DFT results

- amorphous In-Zn oxide (In:Zn = 1:3), O atom (of a hydroxyl; neighbours Zn at 2.05 Å (which has 4 O), In at 2.23 Å (6 O), In at 2.27 Å (4 O); H at 0.974 Å; 0.97 Å from the defect) at interstitial H (charge -1; as a hydroxyl; nearest metals In at 2.6 Å, Zn at 2.7 Å, In at 2.7 Å, Zn at 2.9 Å and Zn at 2.9 Å): r2SCAN meta-GGA (remark: such values missed their lab check; a learned potential made the glass; it may ionize in a larger cell; metals trap two of the electrons, and in HSE06 such forms are almost never as stable as charge +1; includes a lasting rearrangement of the glass) C_Q (e²qQ/h) of ¹⁷O -5.87 MHz, electric-field-gradient (EFG) asymmetry η 0.22
- a-Ga-Zn-O (cation ratio Ga:Zn = 5:1), O atom (bonded to 3 Ga; 2.67 Å from the defect) at an O vacancy with one H 2.8 Å away (charge -1; as H on metal; the missing O was bonded to 3 Ga; the metals nearest to the vacant site are Ga at 1.5 Å, Ga at 1.6 Å, Ga at 2.3 Å, Ga at 2.9 Å and Ga at 3.1 Å): LAK on r²SCAN geometries (remark: such values missed their lab check; a learned potential made the glass; metals trap two of the electrons) C_Q (e²qQ/h) of ¹⁷O 5.54 MHz
- amorphous In-Ga-Zn oxide (In:Ga:Zn = 4:1:1), O atom (bonded to 3 In and 1 Ga; 3.18 Å from the defect) at an O vacancy holding one H (charge +1; as H on metal; the missing O was bonded to 3 In; nearest metals In at 2.1 Å, In at 2.2 Å, In at 2.9 Å, In at 3.7 Å and In at 3.7 Å): HSE06 on r²SCAN geometries (remark: such values missed their lab check; a learned potential made the glass) C_Q (e²qQ/h) of ¹⁷O -3.24 MHz
- a-In-Zn-O (cation ratio In:Zn = 5:1), O atom (bonded to 4 In; 3.37 Å from the defect) at an O vacancy holding two H (charge +2; as one H on metal and a hydroxyl; the missing O was bonded to 2 In and 1 Zn; nearest metals Zn at 1.9 Å, In at 2.3 Å, In at 2.5 Å, Zn at 2.7 Å and In at 3.4 Å): LAK on r²SCAN geometries (remark: such values missed their lab check; a learned potential made the glass) C_Q (e²qQ/h) of ¹⁷O -3.53 MHz
- amorphous Ga-Zn oxide (Ga:Zn = 2:1), O atom (bonded to 2 Ga and 1 Zn at 1.83 to 2.10 Å), defect-free, quenched sample 6: LAK on r²SCAN geometries (remark: such values missed their lab check; a learned potential made the glass) C_Q (e²qQ/h) of ¹⁷O 4.68 MHz
- amorphous mixed oxide of indium, gallium and zinc in the atomic proportions 1:1:4, O atom (bonded to 4 Zn; 3.85 Å from the defect) at an O vacancy (charge 0; the missing O was bonded to 1 Ga and 2 Zn; nearest metals Ga at 1.5 Å, Zn at 1.7 Å, Zn at 2.2 Å, Zn at 3.1 Å and Zn at 3.2 Å): HSE06 on r²SCAN geometries (remark: such values missed their lab check; a learned potential made the glass; the sign means little, as η is near 1) C_Q (e²qQ/h) of ¹⁷O -2.19 MHz
- amorphous In-Zn oxide (In:Zn = 2:1), O atom (bonded to 1 In and 3 Zn at 1.97 to 2.22 Å), defect-free, quenched sample 4: LAK on r²SCAN geometries (remark: such values missed their lab check; a learned potential made the glass; the sign means little, as η is near 1) C_Q (e²qQ/h) of ¹⁷O -1.80 MHz
- amorphous mixed oxide of indium, gallium and zinc in the atomic proportions 1:4:1, O atom (bonded to 2 Ga and 1 Zn; to 1 In, 1 Ga and 2 Zn without the defect; 3.12 Å from the defect) at an O vacancy (charge +2; the missing O was bonded to 3 Ga; nearest metals Ga at 2.3 Å, Ga at 2.3 Å, Ga at 2.9 Å, Zn at 3.0 Å and Ga at 3.0 Å): r2SCAN meta-GGA (remark: such values missed their lab check; a learned potential made the glass; includes a lasting rearrangement of the glass) C_Q (e²qQ/h) of ¹⁷O 5.94 MHz, electric-field-gradient (EFG) asymmetry η 0.46
- amorphous mixed oxide of indium, gallium and zinc in the atomic proportions 2:3:1, O atom (bonded to 1 Ga and 2 Zn; 2.59 Å from the defect) at an O vacancy holding one H (charge -1; as H on metal; the missing O was bonded to 1 In and 2 Ga; nearest metals Ga at 1.7 Å, In at 1.8 Å, Ga at 2.1 Å, Ga at 3.0 Å and Ga at 3.5 Å): LAK on r²SCAN geometries (remark: such values missed their lab check; a learned potential made the glass; the structure isn't a minimum in HSE06; metals trap two of the electrons, and in HSE06 such forms are almost never as stable as charge +1; includes a lasting rearrangement of the glass) C_Q (e²qQ/h) of ¹⁷O 3.98 MHz
- a-In-Zn-O (cation ratio In:Zn = 1:5), O atom (bonded to 4 Zn; 3.09 Å from the defect) at interstitial H (charge -1; as a hydroxyl; nearest metals Zn at 2.4 Å, Zn at 2.6 Å, Zn at 2.7 Å, Zn at 2.9 Å and Zn at 3.0 Å): r2SCAN meta-GGA (remark: such values missed their lab check; a learned potential made the glass; it may ionize in a larger cell; metals trap two of the electrons, and in HSE06 such forms are almost never as stable as charge +1) C_Q (e²qQ/h) of ¹⁷O -2.17 MHz, electric-field-gradient (EFG) asymmetry η 0.67
- amorphous In-Ga oxide (In:Ga = 2:1), O atom (bonded to 3 In at 2.07 to 2.09 Å), defect-free, quenched sample 6: r²SCAN with semicore states (remark: such values missed their lab check; a learned potential made the glass) C_Q (e²qQ/h) of ¹⁷O 4.46 MHz
- amorphous InGaZnO4 (a-InGaZnO4), O atom (bonded to 2 In, 1 Ga and 1 Zn; 3.46 Å from the defect) at an O vacancy (charge +2; the missing O was bonded to 1 In, 1 Ga and 2 Zn; nearest metals Zn at 1.9 Å, Ga at 2.0 Å, Zn at 2.4 Å, In at 2.5 Å and Ga at 3.2 Å): HSE06 on r²SCAN geometries (remark: such values missed their lab check; a learned potential made the glass) C_Q (e²qQ/h) of ¹⁷O -1.47 MHz
- amorphous Ga-Zn oxide (Ga:Zn = 1:1), O atom (bonded to 1 Ga and 2 Zn at 1.84 to 2.07 Å), defect-free, quenched sample 7: r²SCAN with semicore states (remark: such values missed their lab check; a learned potential made the glass) C_Q (e²qQ/h) of ¹⁷O 4.17 MHz
- amorphous mixed oxide of indium, gallium and zinc in the atomic proportions 10:1:1, O atom (bonded to 4 In; 3.37 Å from the defect) at an O vacancy holding two H (charge +2; as one H on metal and a hydroxyl; the missing O was bonded to 3 In and 1 Ga; nearest metals Ga at 1.8 Å, In at 2.2 Å, In at 2.5 Å, In at 2.8 Å and In at 3.6 Å): r2SCAN meta-GGA (remark: such values missed their lab check; a learned potential made the glass; includes a lasting rearrangement of the glass) C_Q (e²qQ/h) of ¹⁷O 0.48 MHz, electric-field-gradient (EFG) asymmetry η 0.67
- a-In-Ga-O (cation ratio In:Ga = 1:2), O atom (bonded to 2 In and 1 Ga; 2.92 Å from the defect) at an O vacancy (charge +2; the missing O was bonded to 1 In and 2 Ga; nearest metals Ga at 2.1 Å, Ga at 2.4 Å, Ga at 2.8 Å, In at 3.2 Å and Ga at 3.4 Å): r2SCAN meta-GGA (remark: such values missed their lab check; a learned potential made the glass; includes a lasting rearrangement of the glass) C_Q (e²qQ/h) of ¹⁷O 5.08 MHz, electric-field-gradient (EFG) asymmetry η 0.30
- amorphous mixed oxide of indium, gallium and zinc in the atomic proportions 1:1:2, O atom (bonded to 1 In, 1 Ga and 1 Zn; 3.56 Å from the defect) at an O vacancy with one H 3.1 Å away (charge -1; as H on metal; the missing O was bonded to 2 Ga and 1 Zn; the metals nearest to the vacant site are In at 1.8 Å, Zn at 2.1 Å, Ga at 2.7 Å, In at 3.0 Å and Ga at 3.1 Å): HSE06 on r²SCAN geometries (remark: such values missed their lab check; a learned potential made the glass; it may ionize in a larger cell; metals trap two of the electrons, and in HSE06 such forms are almost never as stable as charge +1) C_Q (e²qQ/h) of ¹⁷O 4.93 MHz
- amorphous mixed oxide of indium, gallium and zinc in the atomic proportions 3:1:1, O atom (bonded to 2 In, 1 Ga and 1 Zn; 3.40 Å from the defect) at an O vacancy (charge 0; the missing O was bonded to 2 In and 2 Zn; nearest metals Zn at 1.4 Å, Zn at 1.5 Å, In at 2.4 Å, In at 2.6 Å and Zn at 3.6 Å): r2SCAN meta-GGA (remark: such values missed their lab check; a learned potential made the glass) C_Q (e²qQ/h) of ¹⁷O 3.08 MHz, electric-field-gradient (EFG) asymmetry η 0.72
- amorphous In2O3 (a-In2O3), O atom (bonded to 4 In at 2.22 to 2.32 Å), quenched structure 5, no defects: r²SCAN with semicore states (remark: such values missed their lab check; a learned potential made the glass; the sign means little, as η is near 1) C_Q (e²qQ/h) of ¹⁷O 2.12 MHz
- a-Ga-Zn-O (cation ratio Ga:Zn = 1:5), O atom (neighbours Zn at 1.84 Å (which has 4 O), Zn at 1.88 Å (4 O), Zn at 1.89 Å (4 O); 3.46 Å from the defect) at an O vacancy holding one H (charge -1; as H on metal; the missing O was bonded to 4 Zn; nearest metals Zn at 1.6 Å, Zn at 1.8 Å, Zn at 2.1 Å, Zn at 2.3 Å and Zn at 3.1 Å): r2SCAN meta-GGA (remark: such values missed their lab check; a learned potential made the glass; it may ionize in a larger cell; metals trap two of the electrons, and in HSE06 such forms are almost never as stable as charge +1) C_Q (e²qQ/h) of ¹⁷O 4.58 MHz, electric-field-gradient (EFG) asymmetry η 0.18
- amorphous mixed oxide of indium, gallium and zinc in the atomic proportions 2:1:3, O atom (bonded to 4 Zn; 3.03 Å from the defect) at interstitial H (charge +1; as a hydroxyl; nearest metals Ga at 2.4 Å, In at 2.5 Å, Zn at 2.6 Å, Zn at 2.7 Å and In at 3.2 Å): HSE06 on r²SCAN geometries (remark: such values missed their lab check; a learned potential made the glass; includes a lasting rearrangement of the glass) C_Q (e²qQ/h) of ¹⁷O 1.76 MHz
- amorphous mixed oxide of indium, gallium and zinc in the atomic proportions 3:2:1, O atom (bonded to 1 In and 2 Ga at 1.85 to 2.32 Å), quenched structure 6, no defects: LAK on r²SCAN geometries (remark: such values missed their lab check; a learned potential made the glass; the sign means little, as η is near 1) C_Q (e²qQ/h) of ¹⁷O 4.41 MHz
- a-In-Ga-O (cation ratio In:Ga = 1:1), O atom (bonded to 1 In and 2 Ga; to 3 Ga without the defect; 1.51 Å from the defect) at an O vacancy (charge +2; the missing O was bonded to 1 In and 2 Ga; nearest metals Ga at 1.8 Å, In at 1.9 Å, Ga at 2.9 Å, Ga at 3.2 Å and In at 3.7 Å): HSE06 on r²SCAN geometries (remark: such values missed their lab check; a learned potential made the glass) C_Q (e²qQ/h) of ¹⁷O 5.43 MHz
- amorphous Ga-Zn oxide (Ga:Zn = 1:2), O atom (bonded to 1 Ga and 2 Zn at 1.82 to 1.93 Å), defect-free, quenched sample 6: r²SCAN with semicore states (remark: such values missed their lab check; a learned potential made the glass; the sign means little, as η is near 1) C_Q (e²qQ/h) of ¹⁷O 4.71 MHz
- amorphous In-Ga oxide (In:Ga = 1:5), O atom (bonded to 1 In and 2 Ga; 3.82 Å from the defect) at an O vacancy holding one H (charge -1; as H on metal; the missing O was bonded to 1 In and 2 Ga; nearest metals Ga at 1.3 Å, Ga at 1.8 Å, In at 2.4 Å, Ga at 3.1 Å and Ga at 3.6 Å): LAK on r²SCAN geometries (remark: such values missed their lab check; a learned potential made the glass; the structure isn't a minimum in HSE06; it may ionize in a larger cell; metals trap two of the electrons, and in HSE06 such forms are almost never as stable as charge +1) C_Q (e²qQ/h) of ¹⁷O 5.40 MHz
- amorphous In-Zn oxide (In:Zn = 1:2), O atom (bonded to 1 In and 3 Zn; 3.47 Å from the defect) (the higher in coupling of 2 such) at an O vacancy with one H 4.2 Å away (charge -1; as H on metal; the missing O was bonded to 2 In and 2 Zn; the metals nearest to the vacant site are In at 1.6 Å, Zn at 2.0 Å, Zn at 2.5 Å, In at 3.1 Å and Zn at 3.3 Å): r2SCAN meta-GGA (remark: such values missed their lab check; a learned potential made the glass; it may ionize in a larger cell; metals trap two of the electrons, and in HSE06 such forms are almost never as stable as charge +1) C_Q (e²qQ/h) of ¹⁷O -1.75 MHz, electric-field-gradient (EFG) asymmetry η 0.88
- amorphous mixed oxide of indium, gallium and zinc in the atomic proportions 1:2:1, O atom (bonded to 1 In and 2 Ga; 3.77 Å from the defect) at interstitial H (charge -1; as a hydroxyl; nearest metals Ga at 2.3 Å, Ga at 2.4 Å, In at 2.5 Å, Ga at 2.6 Å and In at 2.9 Å): r2SCAN meta-GGA (remark: such values missed their lab check; a learned potential made the glass; metals trap two of the electrons, and in HSE06 such forms are almost never as stable as charge +1; includes a lasting rearrangement of the glass) C_Q (e²qQ/h) of ¹⁷O 5.15 MHz, electric-field-gradient (EFG) asymmetry η 0.67
- amorphous mixed oxide of indium, gallium and zinc in the atomic proportions 1:3:2, O atom (bonded to 1 In, 1 Ga and 2 Zn; 3.74 Å from the defect) at interstitial H (charge +1; as a hydroxyl; nearest metals Ga at 2.5 Å, Ga at 2.5 Å, Ga at 3.3 Å, Zn at 3.4 Å and Ga at 3.5 Å): r2SCAN meta-GGA (remark: such values missed their lab check; a learned potential made the glass; the sign means little, as η is near 1) C_Q (e²qQ/h) of ¹⁷O -2.00 MHz, electric-field-gradient (EFG) asymmetry η 0.92
- a-In-Ga-O (cation ratio In:Ga = 3:1), O atom (bonded to 4 In; 2.75 Å from the defect) at an O vacancy with one H 2.3 Å away (charge -1; as H on metal; the missing O was bonded to 3 In; the metals nearest to the vacant site are In at 1.3 Å, In at 2.0 Å, In at 2.5 Å, In at 3.7 Å and In at 3.8 Å): r2SCAN meta-GGA (remark: such values missed their lab check; a learned potential made the glass; the structure isn't a minimum in HSE06; it may ionize in a larger cell; metals trap two of the electrons, and in HSE06 such forms are almost never as stable as charge +1) C_Q (e²qQ/h) of ¹⁷O -1.39 MHz, electric-field-gradient (EFG) asymmetry η 0.58
- a-In-Zn-O (cation ratio In:Zn = 1:1), O atom (bonded to 3 In and 1 Zn at 1.98 to 2.27 Å), quenched structure 7, no defects: LAK on r²SCAN geometries (remark: such values missed their lab check; a learned potential made the glass) C_Q (e²qQ/h) of ¹⁷O -2.40 MHz
- amorphous Ga2O3 (a-Ga2O3), O atom (bonded to 3 Ga at 1.90 to 2.04 Å), quenched structure 8, no defects: LAK on r²SCAN geometries (remark: such values missed their lab check; a learned potential made the glass) C_Q (e²qQ/h) of ¹⁷O -3.87 MHz
- amorphous mixed oxide of indium, gallium and zinc in the atomic proportions 3:1:2, O atom (bonded to 1 In, 1 Ga and 2 Zn; 2.90 Å from the defect) at an O vacancy holding two H (charge 0; as two H on metals; the missing O was bonded to 1 In and 2 Zn; nearest metals Zn at 2.0 Å, In at 2.0 Å, Zn at 2.3 Å, In at 3.2 Å and Ga at 3.5 Å): LAK on r²SCAN geometries (remark: such values missed their lab check; a learned potential made the glass; the sign means little, as η is near 1) C_Q (e²qQ/h) of ¹⁷O -1.74 MHz